Computed values

| Compound | Space group | System | Theory | Electronic density of states near the Fermi level (within about 0.4 eV) [states/eV per atom] |
|---|---|---|---|---|
| Zr7TaAu2C4As2 | P3m1 | middle pair | DFT (r2SCAN) | 0.472 |